First-principles data

When the dissociation step *Al(CH3)3 → *Al(CH3)2 + *CH3 on Cl/Rh(211) with 5.6 Cl atoms per nm² already on the surface (in-plane cell area 1.07 nm²) is calculated with harmonic transition-state theory on optB88-vdW//rev-vdW-DF2 (remark: the same calculation in rev-vdW-DF2 missed its lab check on clean surfaces' barriers; a bond is so stretched that an adsorbate may be little more than its pieces; an adsorbed state may be short-lived; it may split as it lands; the saddle has no imaginary mode on a rigid slab; the layer rearranges into a higher form than its reference, and a lower one may exist; may be too fast, as any rise to the separated fragments isn't counted), the log10 of the forward rate constant in s⁻¹ (200 °C) is 12.0, the log10 of the forward rate constant in s⁻¹ (300 °C) is 12.1 and the log10 of the forward rate constant in s⁻¹ (400 °C) is 12.2.
We ran harmonic transition-state theory on optB88-vdW//rev-vdW-DF2 on HfHNF(a) → HfHN(a) + F(a) on HfN(100)-Hf/N (remark: the same calculation in rev-vdW-DF2 missed its lab check on barriers) and found that its log10 of the forward rate constant in s⁻¹ (200 °C) is 0.7, its log10 of the forward rate constant in s⁻¹ (300 °C) is 2.8, its log10 of the forward rate constant in s⁻¹ (400 °C) is 4.3 and its log10 of the backward rate constant in s⁻¹ (300 °C, per site at unit coverages) is 6.1.
We ran harmonic transition-state theory on optB88-vdW//rev-vdW-DF2 on the reaction Ir(CH2CHCHCH2)(Cp)* → Ir(Cp)* + CH2CHCHCH2* on Ir(211) precovered with 7.7 NH per nm² (in-plane cell area 1.82 nm²) (remark: the same calculation in rev-vdW-DF2 missed its lab check on clean surfaces' barriers; the barrier may be too high, as the path starts above the reactants' lowest state; may be too fast, as any rise to the separated fragments isn't counted) and found that its log10 of the forward rate constant in s⁻¹ (200 °C) is 9.9, its log10 of the forward rate constant in s⁻¹ (300 °C) is 10.4 and its log10 of the forward rate constant in s⁻¹ (400 °C) is 10.7.
We ran harmonic transition-state theory on optB88-vdW//rev-vdW-DF2 on CH2CHNH2(a) → CHCHNH2(a) + H(a) on CoSi2(110)-Co/Si (remark: the same calculation in rev-vdW-DF2 missed its lab check on barriers) and found that its log10 of the forward rate constant in s⁻¹ (200 °C) is 3.0, its log10 of the forward rate constant in s⁻¹ (300 °C) is 4.7, its log10 of the forward rate constant in s⁻¹ (400 °C) is 5.9, its log10 of the backward rate constant in s⁻¹ (300 °C, per site at unit coverages) is 5.8 and its log10 of the reaction probability per collision from the gas (300 °C) is -0.8.
When the reaction TaNI3* → TaI3* + N* on N-terminated ε-TaN(10-11) is calculated with harmonic transition-state theory on optB88-vdW//rev-vdW-DF2 (remark: the same calculation in rev-vdW-DF2 missed its lab check on barriers), the log10 of the forward rate constant in s⁻¹ (200 °C) is -15.4, the log10 of the forward rate constant in s⁻¹ (300 °C) is -10.5, the log10 of the forward rate constant in s⁻¹ (400 °C) is -7.0 and the log10 of the backward rate constant in s⁻¹ (300 °C, per site at unit coverages) is -5.3.
We ran harmonic transition-state theory on rev-vdW-DF2 on the reaction Sc(Cp)* → Sc(cyclo[CCHCHCHCH])* + H* on Al/Sc-terminated Al3Sc(111) precovered with 6.9 Sc per nm² (in-plane cell area 1.16 nm²) (remark: this method missed its lab check on clean surfaces' barriers; the program warned about an electronic state) and found that its log10 of the forward rate constant in s⁻¹ (200 °C) is 10.7, its log10 of the forward rate constant in s⁻¹ (300 °C) is 10.9, its log10 of the forward rate constant in s⁻¹ (400 °C) is 11.1 and its log10 of the backward rate constant in s⁻¹ (300 °C, per site at unit coverages) is 2.6.
When the reaction Ru(CH3NC(CH3)NCH2)(Me-amd)* → Ru(Me-amd)* + CH3NC(CH3)NCH2* on Ru(10-15) (Me-amd: N,N'-dimethylacetamidinate) is calculated with harmonic transition-state theory on optB88-vdW//rev-vdW-DF2 (remark: the same calculation in rev-vdW-DF2 missed its lab check on barriers), the log10 of the forward rate constant in s⁻¹ (200 °C) is 11.0, the log10 of the forward rate constant in s⁻¹ (300 °C) is 11.3, the log10 of the forward rate constant in s⁻¹ (400 °C) is 11.5 and the log10 of the backward rate constant in s⁻¹ (300 °C, per site at unit coverages) is 6.9.
We ran harmonic transition-state theory on rev-vdW-DF2 on the reaction TiCl* → Ti* + Cl* on Al-terminated Al3Ti(110) precovered with 5.7 Al(CH3) per nm² (1.4 nm² cell) (remark: this method missed its lab check on clean surfaces' barriers; the layer has a lower arrangement that the search missed; the search may have missed a lower arrangement of the layer; no saddle, and the path may rise further) and found that its log10 of the forward rate constant in s⁻¹ (200 °C) is 2.0, its log10 of the forward rate constant in s⁻¹ (300 °C) is 3.8 and its log10 of the forward rate constant in s⁻¹ (400 °C) is 5.1.
When H loss from adsorbed NH3 to give NH2* and H* on the Al/Ni termination of NiAl(110) after preadsorption of 6.4 NH/nm² (in-plane cell area 0.94 nm²) is calculated with harmonic transition-state theory on r²SCAN+rVV10//rev-vdW-DF2 (remark: the same calculation in rev-vdW-DF2 missed its lab check on clean surfaces' barriers; the surface itself rearranges), the log10 of the forward rate constant in s⁻¹ (200 °C) is 4.9, the log10 of the forward rate constant in s⁻¹ (300 °C) is 6.3 and the log10 of the forward rate constant in s⁻¹ (400 °C) is 7.3.
When cleavage of bromine from surface-bound SiBr3CH3, with SiBr2CH3 and Br both staying adsorbed, on Mo5Si3(110) terminated by silicon is calculated with harmonic transition-state theory on r²SCAN+rVV10//rev-vdW-DF2 (remark: the same calculation in rev-vdW-DF2 missed its lab check on barriers; an adsorbed state has a lower form, perhaps behind a barrier; DFT didn't follow the whole path), the log10 of the forward rate constant in s⁻¹ (200 °C) is 7.4, the log10 of the forward rate constant in s⁻¹ (300 °C) is 8.3 and the log10 of the forward rate constant in s⁻¹ (400 °C) is 8.9.
We ran harmonic transition-state theory on rev-vdW-DF2 on the reaction CH3NH2* → CH3NH* + H* on Al/Ru-terminated RuAl(110) (remark: this method missed its lab check on barriers) and found that its log10 of the forward rate constant in s⁻¹ (200 °C) is 3.0, its log10 of the forward rate constant in s⁻¹ (300 °C) is 4.7, its log10 of the forward rate constant in s⁻¹ (400 °C) is 5.9, its log10 of the backward rate constant in s⁻¹ (300 °C, per site at unit coverages) is 2.3 and its log10 of the reaction probability per collision from the gas (300 °C) is -1.7.
When cleavage of nitrogen from surface-bound HCN, with CH and N both staying adsorbed, on Ni2Al3(10-11) terminated by aluminum is calculated with harmonic transition-state theory on r²SCAN+rVV10//rev-vdW-DF2 (remark: the same calculation in rev-vdW-DF2 missed its lab check on barriers), the log10 of the forward rate constant in s⁻¹ (200 °C) is -1.1, the log10 of the forward rate constant in s⁻¹ (300 °C) is 1.4, the log10 of the forward rate constant in s⁻¹ (400 °C) is 3.2, the log10 of the backward rate constant in s⁻¹ (300 °C, per site at unit coverages) is -19.4 and the log10 of the reaction probability per collision from the gas (300 °C) is 0.0.
We ran harmonic transition-state theory on rev-vdW-DF2 on H2O(ad) → OH(ad) + H(ad) on Cp/Mo(321) (Cp precoverage 2.4 × 10¹⁴ cm⁻²) (in-plane cell area 1.67 nm²) (remark: this method missed its lab check on clean surfaces' barriers; the layer has a lower arrangement that the search missed) and found that its log10 of the forward rate constant in s⁻¹ (200 °C) is 10.7, its log10 of the forward rate constant in s⁻¹ (300 °C) is 11.1 and its log10 of the forward rate constant in s⁻¹ (400 °C) is 11.4.
We ran harmonic transition-state theory on rev-vdW-DF2 on the reaction Cu(CH3CH(CH2)CH3)* → Cu(CH3C(CH2)CH3)* + H* on Al/Cu-terminated θ-CuAl2(101) (remark: this method missed its lab check on barriers; a bond is so stretched that an adsorbate may be little more than its pieces) and found that its log10 of the forward rate constant in s⁻¹ (200 °C) is 5.4, its log10 of the forward rate constant in s⁻¹ (300 °C) is 6.7 and its log10 of the forward rate constant in s⁻¹ (400 °C) is 7.6.
We ran harmonic transition-state theory on RPBE//rev-vdW-DF2 on the reaction Co(Me-amd)* → Co* + Me-amd* on Co(0001) (Me-amd: N,N'-dimethylacetamidinate) (remark: the saddle has no imaginary mode on a rigid slab) and found that its log10 of the forward rate constant in s⁻¹ (200 °C) is 11.2, its log10 of the forward rate constant in s⁻¹ (300 °C) is 11.5, its log10 of the forward rate constant in s⁻¹ (400 °C) is 11.7 and its log10 of the backward rate constant in s⁻¹ (300 °C, per site at unit coverages) is 11.0.
When the surface reaction TiBr4(ad) → TiBr3(ad) + Br(ad) on the Si termination of C54-TiSi2(111) in the presence of 5.9 preadsorbed I atoms per nm² (in-plane cell area 1.36 nm²) is calculated with harmonic transition-state theory on optB88-vdW//rev-vdW-DF2 (remark: the same calculation in rev-vdW-DF2 missed its lab check on clean surfaces' barriers; the layer has a lower arrangement that the search missed; the layer rearranges into a higher form than its reference, and a lower one may exist; only an estimate, as no saddle converged; may be too fast, as any rise to the separated fragments isn't counted), the log10 of the forward rate constant in s⁻¹ (200 °C) is 9.0, the log10 of the forward rate constant in s⁻¹ (300 °C) is 9.5 and the log10 of the forward rate constant in s⁻¹ (400 °C) is 9.9.
We ran harmonic transition-state theory on optB88-vdW//rev-vdW-DF2 on the reaction SiH2I2* → SiHI2* + H* on Ni-terminated δ-Ni2Si(100) (axes b < a < c) precovered with 5.7 CO per nm² (1.05 nm² cell) (remark: the same calculation in rev-vdW-DF2 missed its lab check on clean surfaces' barriers; the layer rearranges into a higher form than its reference, and a lower one may exist; it may split as it lands; no saddle was found on the path) and found that its log10 of the forward rate constant in s⁻¹ (200 °C) is 12.9, its log10 of the forward rate constant in s⁻¹ (300 °C) is 13.0 and its log10 of the forward rate constant in s⁻¹ (400 °C) is 13.1.
When Si2Cl6(ads) → SiCl2SiCl3(ads) + Cl(ads) over Cp-precovered (1.9 per nm²) Ni/Si-terminated NiSi(111) (in-plane cell area 1.54 nm²) is calculated with harmonic transition-state theory on rev-vdW-DF2 (remark: this method missed its lab check on clean surfaces' barriers; may be too fast, as any rise to the separated fragments isn't counted), the log10 of the forward rate constant in s⁻¹ (200 °C) is 7.1, the log10 of the forward rate constant in s⁻¹ (300 °C) is 8.0, the log10 of the forward rate constant in s⁻¹ (400 °C) is 8.6 and the log10 of the reaction probability per collision from the gas (300 °C, if the layer doesn't block it) is -3.6.
When adsorbed SiBr + adsorbed H → adsorbed HBr + adsorbed Si over W(110) is calculated with harmonic transition-state theory on r²SCAN+rVV10//rev-vdW-DF2 (remark: the same calculation in rev-vdW-DF2 missed its lab check on barriers; only an estimate, as no saddle converged), the log10 of the forward rate constant in s⁻¹ (200 °C, per site at unit coverages) is -12.1, the log10 of the forward rate constant in s⁻¹ (300 °C, per site at unit coverages) is -7.6, the log10 of the forward rate constant in s⁻¹ (400 °C, per site at unit coverages) is -4.4 and the log10 of the backward rate constant in s⁻¹ (300 °C, per site at unit coverages) is 7.5.
When the reaction Si3H8* → SiH3SiHSiH3* + H* on Si-terminated PtSi(011) (axes b < a < c) precovered with 3.8 CH3 per nm² (in-plane cell area 1.58 nm²) is calculated with harmonic transition-state theory on rev-vdW-DF2 (remark: this method missed its lab check on clean surfaces' barriers), the log10 of the forward rate constant in s⁻¹ (200 °C) is 10.4, the log10 of the forward rate constant in s⁻¹ (300 °C) is 10.7, the log10 of the forward rate constant in s⁻¹ (400 °C) is 10.9, the log10 of the backward rate constant in s⁻¹ (300 °C, per site at unit coverages) is -0.1 and the log10 of the reaction probability per collision from the gas (300 °C, if the layer doesn't block it) is -1.5.
We ran harmonic transition-state theory on r²SCAN+rVV10//rev-vdW-DF2 on the surface reaction SiH2I2_ad → SiH2I_ad + I_ad on Si-terminated NbSi2(10-12) in the presence of 9.1 coadsorbed Cl per nm² (in-plane cell area 1.53 nm²) (remark: the same calculation in rev-vdW-DF2 missed its lab check on clean surfaces' barriers; the surface itself rearranges; the layer rearranges into a lower form than its reference; it may split as it lands; the layer has a lower arrangement that the search missed; counts from the reactant's rearranged layer; the top may be too high, as its layer is in a higher form than the reactant's; the search may have missed a lower arrangement of the layer; may include a further rebuilding of the surface) and found that its log10 of the forward rate constant in s⁻¹ (200 °C) is -21.7, its log10 of the forward rate constant in s⁻¹ (300 °C) is -15.9 and its log10 of the forward rate constant in s⁻¹ (400 °C) is -11.7.
We ran harmonic transition-state theory on RPBE//rev-vdW-DF2 on the CH3C(CH)NC(CH2)NC(CH2)CH3* → CH3C(CH)NC(CH2)NC(CH2)CH2* + H* step on the (001) face of Al/Cu-terminated η2-CuAl, indexed with b < c < a and found that its log10 of the forward rate constant in s⁻¹ (200 °C) is 1.1, its log10 of the forward rate constant in s⁻¹ (300 °C) is 3.0, its log10 of the forward rate constant in s⁻¹ (400 °C) is 4.5 and its log10 of the backward rate constant in s⁻¹ (300 °C, per site at unit coverages) is 8.6.
When the reaction Si2H6* → 2 SiH3* on Co/Si-terminated CoSi(100) precovered with 13.7 Si per nm² (in-plane cell area 1.17 nm²) is calculated with harmonic transition-state theory on r²SCAN+rVV10//rev-vdW-DF2 (remark: the same calculation in rev-vdW-DF2 missed its lab check on clean surfaces' barriers; the slab's lower magnetic state isn't used), the log10 of the forward rate constant in s⁻¹ (200 °C) is 1.7, the log10 of the forward rate constant in s⁻¹ (300 °C) is 3.4, the log10 of the forward rate constant in s⁻¹ (400 °C) is 4.6, the log10 of the backward rate constant in s⁻¹ (300 °C, per site at unit coverages) is -7.8 and the log10 of the reaction probability per collision from the gas (300 °C) is -8.5.
When the reaction CCHCH2CHCCHCH2CO* → CCHCH2CHCCHCHCO* + H* on Pt(111) is calculated with harmonic transition-state theory on RPBE//rev-vdW-DF2, the log10 of the forward rate constant in s⁻¹ (200 °C) is 4.0, the log10 of the forward rate constant in s⁻¹ (300 °C) is 5.6, the log10 of the forward rate constant in s⁻¹ (400 °C) is 6.7 and the log10 of the backward rate constant in s⁻¹ (300 °C, per site at unit coverages) is 4.0.